{"compound": "isolated Na atom on substrate-free 1H-MoS2 single layer with a through-thickness S divacancy, one S atom missing from each face at the same lateral site", "system": "as adsorbed", "method": "r2SCAN+rVV10", "shortest Na-S distance [Å]": 3.17}